{"formula": "zinc-blende GeSi", "case": "Fe interstitial defect (Fe_{i}), an ordered alloy, charge +1, spin 3/2, about C3v symmetry, nucleus: Si with 4 Ge at 2.40 Å, 4.62 Å from the atom with the most spin, mean of 3 alike", "xc": "r2SCAN on HSE06 geometries", "remark": "the isotropic part lacks core polarization", "²⁹Si Fermi contact term [MHz]": -2.46, "²⁹Si dipolar hyperfine coupling T (A∥ = a_iso + 2T) [MHz]": -0.36}
{"formula": "gaseous dmamp⁻", "case": "singlet, anion of: 1-dimethylamino-2-methyl-2-propoxyl radical", "xc": "ωB97X-D3(BJ)", "minimum C-H bond length [Å]": 1.101, "largest carbon–hydrogen bond length [Å]": 1.119, "minimum C-N bond length [Å]": 1.444, "largest carbon–nitrogen bond length [Å]": 1.465, "shortest C–C bond length [Å]": 1.556, "longest C–C bond [Å]": 1.568}
{"formula": "polar orthorhombic (Pca21) HfO2 with uncompensated vacancies on 1.56% of the O sites", "case": "(111) film at 0% biaxial strain, Hf32O63 cell, uniform polarization reversal with the polar and spacer layers swapping roles", "xc": "DFT-PBEsol", "remark": "not checked against measurements", "energy difference between the reversed and initial states at fixed dopant positions [meV per formula unit]": 7.7, "c-axis spontaneous polarization, half the polarization change on switching [μC/cm²]": 55.0}
{"formula": "Mo(110)-(2×1) with 0.5 ML of O in threefold hollow sites", "case": "C atom (in C6H15O3Si; bonded to 3 H and C; one of 3 alike) of reacted Si(OEt)4 (split into C6H15O3Si (on Mo and O) and C2H5O (on Mo)), surface concentration Γ = 0.89 nm⁻²", "xc": "RPBE ΔSCF on r2SCAN+rVV10 geometries", "remark": "its lab check passed, but had no case like this; other products may be lower; the hole is probably overscreened in this small cell; a charge-transfer final state, so the main line may lie higher", "C 1s binding energy (referenced to the Fermi level, calibrated to one measured line) [eV]": 285.73}
{"formula": "the aqueous cleavage of the Si-O bond of Si(CH2Cl)(OH)2-OSiH3 (a cluster model of a low-k film or a silane's monolayer) by water", "case": "3 further explicit waters, in pure water, associative path", "xc": "ωB97M-V/SMD//B3LYP-D4", "remark": "this method missed its lab check", "ΔG‡(25 °C, largest rise from reactants or any earlier minimum) [kJ mol⁻¹]": 92.2, "log₁₀(k_TST/s⁻¹) per bond (pure H₂O, 25 °C)": -3.4}
{"formula": "clean Ag(111) single-crystal surface", "case": "ordered monolayer of the thiol C10H5F17S (R-SH → RS* + ½ H2, R = 1H,1H,2H,2H-perfluorodecyl), coverage 3.47 molecules nm⁻², 1 per surface cell", "xc": "r2SCAN+rVV10 on rev-vdW-DF2 geometries", "remark": "not checked against measurements; without the metal adatoms that real thiolates bind", "ΔE_rxn per molecule (vs uncoated surface + gas, negative if favourable) [eV]": -1.73}
{"formula": "amorphous mixed oxide of indium, gallium and zinc in the atomic proportions 5:1:6", "case": "O atom (neighbours Ga at 1.87 Å (which has 3 O), Zn at 2.00 Å (4 O), In at 2.22 Å (6 O); 2.89 Å from the defect) at an O vacancy (charge +1; the missing O was bonded to 1 In, 1 Ga and 1 Zn; nearest metals Ga at 1.8 Å, Zn at 2.1 Å, In at 2.4 Å, Zn at 3.3 Å and Zn at 3.8 Å)", "xc": "DFT-r2SCAN", "remark": "not checked against measurements; a learned potential made the glass; it may ionize in a larger cell; this form is never the stable one in HSE06", "isotropic ¹⁷O hyperfine constant a_iso [MHz]": -65.2, "¹⁷O hyperfine principal value (smallest in magnitude) [MHz]": -54.7, "principal ¹⁷O hyperfine coupling constant of intermediate magnitude [MHz]": -55.1, "¹⁷O hyperfine coupling Azz (largest-magnitude principal value) [MHz]": -85.9}
{"formula": "bare TiN(100) surface", "case": "reaction Ru(chd)(CO)3 → Ru(chd)(CO)2* + CO* (Ru(chd)(CO)3 = tricarbonyl(1,3-cyclohexadiene)ruthenium), in-plane cell area 1.16 nm²", "xc": "rev-vdW-DF2//r2SCAN+rVV10", "remark": "not checked against measurements", "ΔE_rxn (separated reactants → adsorbed products, surface annealed) [eV]": -1.01}
{"formula": "4H-CSi", "sg": "P63mc", "case": "Ca diffusing interstitially, path: the lowest for long-range travel within one plane, charge +2", "xc": "DFT-PBEsol", "remark": "a rival form or path lies close; not checked against measurements", "ΔP_min, lowest principal value of the transition-state elastic dipole tensor less the orientational average of the ground-state one (P > 0 for expansion) [eV]": -1.5, "middle principal value of the elastic dipole difference between the transition state and the orientational average of the ground state, positive for expansion [eV]": 0.6, "largest principal value of the saddle-point elastic dipole tensor relative to the orientationally averaged ground-state dipole tensor (positive for lattice expansion) [eV]": 20.8}
{"formula": "cubic O3Y2", "case": "H interstitial defect (H_{i}), charge 0, spin 1/2, about C3 symmetry, nucleus: O with 4 Y at 2.26 to 2.32 Å and 1 H at 2.44 Å, 2.44 Å from the atom with the most spin, mean of 3 alike", "xc": "DD-PBE0 on HSE06 geometries", "remark": "this charge is never the stable one", "a_iso(¹⁷O) [MHz]": -19.4, "¹⁷O anisotropic hfi parameter (A∥ − a)/2 [MHz]": -12.1, "oxygen-17 quadrupole coupling constant (QCC) [MHz]": -1.08, "net unpaired spin inside the atomic Voronoi polyhedron [electrons]": 0.069}
{"formula": "monoclinic HfO2", "case": "vacancy–Ti complex (V_{O}–Ti_{Hf}), charge +1, spin 1/2, on the O site with 3 Hf at a mean 2.08 Å, about C1 symmetry, nucleus: O with 2 Hf at 2.00 to 2.10 Å and 1 Ti at 2.11 Å, 2.11 Å from the atom with the most spin", "xc": "r2SCAN on HSE06 geometries", "oxygen-17 quadrupole coupling constant (QCC) [MHz]": 1.84, "net unpaired spin inside the atomic Voronoi polyhedron [electrons]": 0.022}
{"formula": "amorphous mixed oxide of indium, gallium and zinc in the atomic proportions 5:1:3", "case": "Zn atom (bonded to 4 O; 3.45 Å from the defect) at an O vacancy holding one H (charge +1; as H on metal; the missing O was bonded to 2 In, 1 Ga and 1 Zn; nearest metals In at 2.0 Å, In at 2.2 Å, Zn at 2.5 Å, Ga at 2.8 Å and Zn at 3.6 Å)", "xc": "DFT-r2SCAN", "remark": "not checked against measurements; a learned potential made the glass; the structure isn't a minimum in HSE06; without the cell's charged background, about 0.2 eV higher per unit of positive charge; with the core hole its sign may differ", "ΔEB(Zn 1s, initial state) with respect to the pristine-film Zn average [eV]": 0.19, "Zn 1s binding energy shift without final-state effects, relative to the same atom in the absence of the defect [eV]": 0.10}
{"formula": "first transition state in the aqueous oxidation of the Si-Ge bond of SiH2(OH)-GeH3 (a cluster model of SiGe) by HO2⁻", "case": "3 further explicit waters, etchant at 1 mol/L, multistep oxidation; at this point: Si-O forms", "xc": "B3LYP-D4/C-PCM", "Si–Ge distance to the leaving group [Å]": 2.388, "magnitude of the imaginary frequency ν‡ [cm⁻¹]": 49, "silicon–oxygen separation along the forming bond [Å]": 2.520, "∠(incoming group···central atom–leaving group) [deg]": 76}
{"formula": "transition state in the aqueous cleavage of the Ti-O bond of Ti(OH)3-OSi(OH)3 (a cluster model of a silicate of Ti) by OH⁻", "case": "3 further explicit waters, etchant at 1 mol/L, hydrolysis; at this point: Ti-O breaks", "xc": "ωB97M-V/SMD//B3LYP-D4", "remark": "the vibrations don't confirm a saddle", "Wiberg index of the scissile Ti–O bond to the leaving group": 0.09, "central Ti atomic charge (IAO) [e]": 1.40, "leaving O atom charge (IAO) [e]": -0.92}
{"formula": "Cu(hfac) adsorbed on Cu(111)", "case": "hfac: hexafluoroacetylacetonate", "xc": "RPBE//rev-vdW-DF2", "remark": "the same calculation in rev-vdW-DF2 missed its lab check", "E_form (ref. Cu(s), H2O(g), CH4(g), HF(g), H2(g)) [eV]": 11.77}
{"formula": "bare Ru(0001) compared with β-Si3N4(0001) terminated by 6.0 OH and 6.0 NH groups per nm²", "case": "initial uptake of bis(ethylcyclopentadienyl)ruthenium after the inhibitor (dimethylamino)trimethylsilane (100 Pa; a layer with a one-molecule gap in each cell wherever it stays), under 10 Pa of precursor", "xc": "transition-state theory on optB88-vdW//r2SCAN+rVV10 (no better than guessing on published processes)", "remark": "r2SCAN+rVV10 missed its lab check on sticking probabilities; first steps on ideal surfaces, not a film's selectivity; the limits are for a further step that takes 1 s or no time; the slab has a lower form; this approach missed its lab check on selectivity; uptake on Ru(0001) may be too high; uptake on hydroxylated Si3N4 is rough", "lower bound of log10 of the Ru(0001)-to-hydroxylated-Si3N4 uptake-rate ratio at 150 °C": 0.0, "upper-bound log₁₀ uptake-rate ratio, Ru(0001)/hydroxylated Si3N4, at 150 °C": 15.0}